First-principles data

We ran ωB97M-V//r2SCAN+rVV10 on the etch step (*O)Si(CH3)3 + HCl(g) + H2O(g) → (*O)SiCl(CH3)2 + CH4(g) + H2O(g) (HCl replacing CH3, with H2O as the proton's relay) on α-cristobalite SiO₂(101) with surface densities of 2.4 × 10^14 cm⁻² OSiMe3 and 2.4 × 10^14 cm⁻² OH (1.63 nm² cell) (remark: r2SCAN+rVV10 missed its lab check on barriers; a higher saddle may lie on the way) and found that its activation barrier (from the adsorbed state) is 2.43 eV, its transition-state energy (relative to the separated reactants) is 1.30 eV and its reverse barrier (from the adsorbed products) is 3.05 eV.
When the reaction H* + H* → H2(g) (recombinative desorption) at facing atoms of two dimer rows (Si-H and Si-H) on Si(001)-2x1:H (2.36 nm² cell) is calculated with RPBE//r2SCAN+rVV10 (remark: r2SCAN+rVV10 missed its lab check on barriers), the activation barrier is 2.43 eV and the reverse barrier (from the adsorbed products) is 0.25 eV.
When the reaction N-AlMe2* + NH3 + NH3 → N-AlMe(NH2)* + CH4 + NH3 (co-reactant's ligand exchange; following N-H* + AlMe3 → N-AlMe2* + CH4; the grafted Al is bonded to one N and two NH2 of the surface) on β-Si3N4(0001) with 6.0 NH2 and 6.0 NH per nm² (1.50 nm² cell) is calculated with HSE06-D3(BJ)//r2SCAN+rVV10 (remark: r2SCAN+rVV10 missed its lab check on barriers), the activation barrier (from the adsorbed state) is 1.60 eV and the transition-state energy (relative to the separated reactants) is 0.84 eV.
When the reaction Si-H* + PCl3 → Si-Cl* + PHCl2 on Si₀.₅Ge₀.₅(100)-(2×1):H (1 H per dimer atom) (1.22 nm² cell) is calculated with HSE06-D3(BJ)//r2SCAN+rVV10 (remark: r2SCAN+rVV10 missed its lab check on barriers; one random arrangement of the alloy; the saddle covers only part of the step), the activation barrier (from the adsorbed state) is 1.38 eV and the transition-state energy (relative to the separated reactants) is 0.89 eV.